DFT results

Crystal, Case, Theory, Result
the product complex of the gas-phase abstraction Ti(CH3CH(CH3)O)4 + OH → Ti(CH3CH(CH2)O)(CH3CH(CH3)O)3 + H2O, doublet, ωB97X-D3(BJ), entropy relative to the separated reactants at 298 K and 1 bar -121.5 J/(mol K); total Hirshfeld charge of the reactant 1 fragment 0.16 e; net spin population (α − β) on the first reactant moiety 1.00
exit-channel complex of the gas-phase MoO2(CH3)Cl + Al(CH3)3 → MoO2(CH3)2 + Al(CH3)2Cl ligand exchange, multiplicity: singlet, ωB97X-D3(BJ), entropy relative to the separated reactants at 298 K and 1 bar -192.0 J/(mol K); O···Al separation in the additional bonding contact between the reactants 1.86 angstrom; order of the additional oxygen-aluminum bond between the two reacting species from Mayer analysis 0.63; total Hirshfeld charge of the reactant 1 fragment 0.02 e
pre-reactive complex for the protonolysis reaction Ir(NH2)F5 + NH3 → Ir(NH2)2F4 + HF in the gas phase, quartet PES, ωB97X-D3(BJ), entropy relative to the separated reactants at 298 K and 1 bar -130.0 J/(mol K); F···N separation in the additional bonding contact between the reactants 2.11 angstrom; order of the additional fluorine-nitrogen bond between the two reacting species from Mayer analysis 0.32; total Hirshfeld charge of the reactant 1 fragment -0.49 e; net spin population (α − β) on the first reactant moiety 2.24